Relaxed structures from a DFT study of the reaction Rh(CH2CHCH2)3* + O* → Rh(CH2CHCH2)2(CH2CHCH)* + OH* on Rh(211) precovered with 7.9 O per nm²

They can include metastable forms and reference structures, such as a clean host or a free molecule. Learned potentials proposed many of the starting structures, and made any amorphous part.

A slab (O14Rh120), relaxed in rev-vdW-DF2 with the first 60 atoms held:
134
Lattice="13.4753 0 0 -2.6951 13.2031 0 0 0 25" pbc="T T F"
Rh 6.738 0 6
Rh -0.27 1.32 6
Rh 6.199 2.641 6
Rh -0.808 3.961 6
Rh 5.66 5.281 6
Rh -1.347 6.601 6
Rh 5.121 7.922 6
Rh -1.887 9.242 6
Rh 4.582 10.562 6
Rh -2.426 11.883 6
Rh 2.156 0.44 6.778
Rh 8.624 1.76 6.778
Rh 1.617 3.081 6.778
Rh 8.085 4.401 6.778
Rh 1.078 5.721 6.778
Rh 7.546 7.042 6.778
Rh 0.539 8.362 6.778
Rh 7.007 9.682 6.778
Rh 0 11.002 6.778
Rh 6.468 12.323 6.778
Rh 11.05 0.88 7.556
Rh 4.043 2.2 7.556
Rh 10.511 3.521 7.556
Rh 3.504 4.841 7.556
Rh 9.972 6.161 7.556
Rh 2.965 7.482 7.556
Rh 9.433 8.802 7.556
Rh 2.426 10.122 7.556
Rh 8.894 11.443 7.556
Rh 1.887 12.763 7.556
Rh 0 0 8.334
Rh 6.468 1.32 8.334
Rh -0.539 2.641 8.334
Rh 5.929 3.961 8.334
Rh -1.078 5.281 8.334
Rh 5.39 6.601 8.334
Rh -1.617 7.922 8.334
Rh 4.851 9.242 8.334
Rh -2.156 10.562 8.334
Rh 4.312 11.883 8.334
Rh 8.894 0.44 9.112
Rh 1.887 1.76 9.112
Rh 8.355 3.081 9.112
Rh 1.347 4.401 9.112
Rh 7.816 5.721 9.112
Rh 0.808 7.042 9.112
Rh 7.277 8.362 9.112
Rh 0.27 9.682 9.112
Rh 6.738 11.002 9.112
Rh -0.269 12.323 9.112
Rh 4.312 0.88 9.89
Rh 10.78 2.2 9.89
Rh 3.773 3.521 9.89
Rh 10.241 4.841 9.89
Rh 3.234 6.161 9.89
Rh 9.702 7.482 9.89
Rh 2.695 8.802 9.89
Rh 9.163 10.122 9.89
Rh 2.156 11.443 9.89
Rh 8.624 12.763 9.89
Rh -0.268 1.317 10.612
Rh -0.808 3.964 10.626
Rh 5.648 5.27 10.649
Rh -1.341 6.608 10.648
Rh 11.046 11.884 10.634
Rh 6.723 0.008 10.654
Rh 6.178 2.636 10.687
Rh 5.107 7.924 10.671
Rh 11.587 9.238 10.651
Rh 4.567 10.559 10.671
Rh 2.154 0.415 11.4
Rh 8.612 1.753 11.421
Rh 1.58 3.1 11.415
Rh 8.064 4.412 11.416
Rh 1.073 5.732 11.402
Rh 7.528 7.043 11.399
Rh 0.553 8.366 11.398
Rh 6.983 9.675 11.429
Rh 0.002 10.994 11.399
Rh 6.45 12.31 11.405
Rh 11.034 0.883 12.16
Rh 3.997 2.188 12.17
Rh 10.484 3.538 12.185
Rh 3.48 4.855 12.175
Rh 9.964 6.165 12.178
Rh 2.948 7.482 12.233
Rh 9.434 8.794 12.193
Rh 2.408 10.114 12.236
Rh 8.89 11.422 12.162
Rh 1.871 12.736 12.181
Rh 13.436 0.023 12.98
Rh 12.909 2.597 12.957
Rh 12.348 5.237 12.979
Rh 5.347 6.607 13.002
Rh 11.811 7.912 13.001
Rh 4.833 9.245 13.014
Rh 11.276 10.588 12.971
Rh 4.287 11.864 13.017
Rh 6.412 1.312 13.137
Rh 5.868 3.931 13.117
Rh 1.785 1.731 13.648
Rh 8.47 3.089 13.794
Rh 1.28 4.31 13.832
Rh 7.314 8.38 13.829
Rh -0.376 12.361 13.842
Rh 8.978 0.425 13.904
Rh 7.825 5.752 13.872
Rh 0.798 7.042 13.859
Rh 0.252 9.674 13.871
Rh 6.812 11.003 13.899
Rh 10.823 2.249 14.409
O 5.959 5.411 14.449
Rh 8.707 12.791 14.391
O 7.12 0.002 14.462
Rh 4.165 0.941 14.476
O 6.7 2.75 14.525
Rh 3.667 3.394 14.475
Rh 10.262 4.776 14.538
Rh 9.235 10.122 14.46
O -0.102 5.421 14.643
Rh 9.756 7.564 14.586
Rh 2.801 8.822 14.618
Rh 3.203 6.125 14.683
O -0.639 8.117 14.676
O 5.874 9.455 14.671
O -1.236 10.8 14.671
Rh 2.112 11.456 14.67
O 7.928 7.17 15.282
O 6.987 12.397 15.33
O 2.469 4.525 15.498
O 0.812 12.637 15.499
O 3.842 7.567 15.629
O 3.274 10.389 15.62
O 10.58 6.199 15.655
